Q: What does HSE06 hybrid DFT give for AgRuNi2C (space group P4/mmm)?
A: The single-crystal elastic constant C33 is 529.8 GPa, the single-crystal elastic constant C44 is 76.97 GPa, the Poisson's ratio (Hill) is 0.320, the longitudinal sound velocity vl (polycrystalline) is 5.960 km s⁻¹, the polycrystalline transverse sound velocity is 3.064 km s⁻¹ and the elastic Debye temperature θD is 450.0 K.

Q: What does DFT (PBEsol) give for ordered ZrPtSi0.25Ge0.75 (space group Pm) (remark: without LO-TO splitting)?
A: The highest phonon wavenumber at q = 0 (without LO–TO splitting) is 372 cm⁻¹.

Task: estimate the HSE12 result for Zn3In2Se6 (space group R3) (+2.25% uniaxial strain along [11-20], other dimensions held).
Answer: theoretical bandgap energy 2.17 eV

Q: What does r2SCAN meta-GGA give for TlRbLa2O4 (space group P-6m2) (on the lattice of CsRbLa2O4)?
A: The single-crystal elastic constant C33 is 86.87 GPa, the single-crystal elastic constant C44 is 9.28 GPa, the Poisson's ratio (Hill) is 0.338, the longitudinal sound velocity vl (polycrystalline) is 3.697 km s⁻¹, the polycrystalline transverse sound velocity is 1.831 km s⁻¹ and the elastic Debye temperature θD is 223.8 K.

Q: What does GLLB-SC give for 6H-Ba4Ta2O9 (space group P63/m) (under an applied pressure of 12 GPa)?
A: The theoretical bandgap energy is 6.76 eV.

Task: estimate the DFT (PBEsol) result for MnNiV2O7 (space group C2) (-1.5% uniaxial strain along [001]) (remark: not the ground state).
Answer: maximum spin magnetic moment on a single atom 3.834 Bohr magnetons, energy relative to the unstrained structure 0.910 meV per atom and uniaxial stress σ (positive in tension) -1.648 GPa

Task: estimate the HSE06 hybrid DFT result for Hf5IrGa2 (space group I4/mmm).
Answer: density of states within about 0.2 eV of the Fermi energy 0.481 states/eV per atom, shear modulus (VRH average) 56.24 GPa, Young's modulus (Voigt–Reuss–Hill average) 147.8 GPa, single-crystal elastic constant C11 205.3 GPa, single-crystal elastic constant C12 116.4 GPa and single-crystal elastic constant C13 103.5 GPa

Q: What does evGW@r2SCAN give for SiH8 (space group I-4m2) (at 0.5 GPa)?
A: The theoretical lowest direct bandgap is 12.32 eV.

Q: What does r2SCAN meta-GGA give for ZrCrSb (space group Pnma) (+1.6% axial strain in the [010] direction)?
A: The maximum spin magnetic moment on a single atom is 3.450 Bohr magnetons, the energy relative to the unstrained structure is 1.790 meV per atom and the uniaxial stress σ (positive in tension) is 1.832 GPa.

Task: estimate the r2SCAN+rVV10 result for ordered Hf2IrAs0.75P0.25 (space group Cm).
Answer: theoretical bandgap energy 0.00 eV

Q: What does r2SCAN meta-GGA give for Nb2Ru (space group P-3m1)?
A: The volume per atom is 16.4 Å³ per atom.

Task: estimate the MACE-MPA-0 (machine-learned potential) result for Ga4NP3 (space group P3m1) (+2% axial strain in the [1-100] direction).
Answer: volume per atom 18.7 Å³ per atom

Q: What does SCAN give for TaP (tantalum phosphide) (space group Fm-3m)?
A: The density of states within about 0.2 eV of the Fermi energy is 0.661 states/eV per atom and the mean Fermi velocity ⟨vF⟩ is 7.666 10⁵ m/s.

Task: estimate the r2SCAN+D4 result for C18H4Cl4As4S4 (space group P-1) (+3% uniaxial deformation along [001], cell otherwise fixed) (remark: doubtful).
Answer: CBM effective mass 3.41 m0

Task: estimate the r2SCAN meta-GGA result for Sn2NbTe4 (space group C2/m).
Answer: theoretical bandgap energy 0.00 eV

Q: What does vdW-DF3-opt2 give for Cu4Al (space group P213)?
A: The volume per atom is 12.2 Å³ per atom.